compound; space group; case; method; remark; σn(T = 300 K) for direct multiphonon capture of an electron at a defect of charge +2 [cm²]
4H-SiC; P63mc; P on C's site next to a vacancy of C, on the hexagonal site of C and the quasi-cubic site of C, net spin 1 μB at charge +2 and 0 μB at charge +1, in a metastable form at charge +2; HISS + one-dimensional multiphonon theory with HSE06 coupling; "from an extrapolated curve; other routes probably dominate; such values missed their lab check badly, and real capture can be far faster"; 1.9e-23